First-principles data

In<sub>2</sub>CO [P4/mmm], (001) in-plane biaxial strain of +1% / DFT (PBE) / strain along the (001) plane normal -0.717 %
CaMgTa2N4 [I-4m2], -2.25% biaxial strain in the (001) plane / DFT (PBE) / strain along the (001) plane normal 0.980 %
SrPt<sub>2</sub>As<sub>2</sub> [P4/nmm], (001) in-plane biaxial strain of +3% / DFT (PBEsol) / strain along the (001) plane normal -3.649 %
rutile vanadium(IV) oxide [P4<sub>2</sub>/mnm], (001) in-plane biaxial strain of +1.2% / DFT (PBE) / strain along the (001) plane normal -0.734 %
Hf<sub>3</sub>ZrO<sub>8</sub> [P-42m], (001) in-plane biaxial strain of -0.75% / DFT (r2SCAN) / strain along the (001) plane normal 0.341 %
Mn<sub>2</sub>SSe [P4mm], (001) in-plane biaxial strain of +1% / rVV10 / strain along the (001) plane normal -1.052 %
MnS [I-4m2], -2% biaxial strain in the (001) plane / DFT (PBE) / strain along the (001) plane normal 2.721 %
CoAgCu<sub>6</sub> [P4/mmm], (001) in-plane biaxial strain of -2% / DFT (PBE) (remark: doubtful) / strain along the (001) plane normal 2.817 %